At the r2SCAN+rVV10 level, bare Mo(100) following sulfur adsorption, 10.1 × 10¹⁴ cm⁻² S added (0.79 nm² cell) (remark: from a provisional projection; r2SCAN+rVV10's magnetism here may be an artefact) shows a mean ICOHP of the intact Mo–Mo back bonds before modification, for surface Mo bonded to 4 S of the added atoms of -2.18 eV and a mean ICOHP of the intact Mo–Mo back bonds after modification, for surface Mo bonded to 4 added S of -1.43 eV.